fluorinated α-Al2O3(0001), with 10.2 F per nm², reaction Al* + F* + HBr(g) → AlBr* + HF(g) at a top Al atom (originally bonded to 3 F and 3 O), in a rebuilt form of the surface, 1.37 nm² cell | ωB97M-V//r²SCAN+rVV10 (remark: not checked against measurements; the starting site has a lower form; the surface has many rebuilt forms, and lower ones may exist) | reaction energy of the ligand's uptake 0.24 eV